Simulation summary

Task: estimate the DFT (PBEsol) result for a substitutional Br impurity at the S site (BrS) (site 1 of 2) in trigonal Hg2SSe (space group P3m1, trigonal) (1/8 substitution).
Answer: ΔE_sub -0.2 eV

Q: What does DFT (PBE) give for a substitutional Al impurity at the Co site (AlCo) in orthorhombic MnCoB4 (space group Pmm2, orthorhombic) (1/4 substitution) (remark: doubtful: it includes the strain energy of another functional's geometry)?
A: The ΔE_sub is 1.7 eV.

Task: estimate the DFT (PBE) result for a substitutional Zn impurity at the Pt site (ZnPt) (5-fold site) in orthorhombic MoPt2Si3 (space group Pmc2_1, orthorhombic) (1/8 substitution).
Answer: ΔE_sub 2.1 eV

Q: What does DFT (PBEsol) give for a substitutional Ti impurity at the Ta site (TiTa) in ferroelectric LiTaO3 (1/8 substitution)?
A: The ΔE_sub is 2.4 eV.

Q: What does MACE-MPA-0 (machine-learned potential) give for a substitutional Co impurity at the Cu site (CoCu) in trigonal AuCuSb2 (space group P-3m1, trigonal) (1/9 substitution)?
A: The ΔE_sub is -0.2 eV.

Task: estimate the SevenNet-l3i5 (machine-learned potential) result for a substitutional B impurity at the C site (BC) (site 3 of 3) in rhombohedral Ti8C5 (space group R-3m, rhombohedral) (1/10 substitution).
Answer: ΔE_sub 1.2 eV

Task: estimate the r2SCAN+D3(BJ) result for P substituting for Te in BiSbSe2Te (space group R3m) (1 in 7).
Answer: ΔE_sub 1.2 eV

Q: What does r2SCAN meta-GGA give for a substitutional Sn impurity at the Mo site (SnMo) (site 2 of 2) in delta3-MoN (1/16 substitution)?
A: The ΔE_sub is 5.0 eV.

Q: What does PET-OMat-S (machine-learned potential) give for a substitutional Ag impurity at the Fe site (AgFe) in CdI2-type FeI2 (1/8 substitution) (remark: doubtful: it includes the strain energy of another functional's geometry)?
A: The ΔE_sub is -0.4 eV.

Task: estimate the r2SCAN+SOC result for a substitutional Pb impurity at the Ge site (PbGe) in triclinic W2MoGeSi5 (space group P1, triclinic) (1/4 substitution) (remark: doubtful: it includes the strain energy of another functional's geometry).
Answer: ΔE_sub 3.0 eV

Task: estimate the PET-OMat-S (machine-learned potential) result for a substitutional Sr impurity at the Ba site (SrBa) in cubic BaF2 (1/8 substitution).
Answer: ΔE_sub 0.0 eV

Q: What does optB88-vdW give for a substitutional W impurity at the Nb site (WNb) in monoclinic YNbSe4 (space group P2/m, monoclinic) (1/4 substitution) (remark: doubtful: it includes the strain energy of another functional's geometry)?
A: The ΔE_sub is 1.9 eV.